Simulation summary

Within PBEsol, VScF6 [Fm-3m] (remark: doubtful: the cell and its end members may not have kept one structure) is found to have an alloy formation enthalpy from the Pm-3m parent compounds VF3 and ScF3 of 20.26 meV atom⁻¹.